Crystal & Space group & System & Theory & Result \\
\hline
O3-MoLiO₂(10-10) & - & d_slab = 4.8 Å & r2SCAN & mean nearest-neighbour distance 1.881 Å; film thickness measured between the outermost atomic centers 6.763 Å; minimum distance between any two atoms 1.808 Å \\
monoclinic AlB₃N₂P₂ & Cm & two-dimensional crystal, 2-layer & TASK & freestanding-film absorptance A(589 nm) 0.000 %; freestanding-film absorptance A(193 nm) 23.12 % \\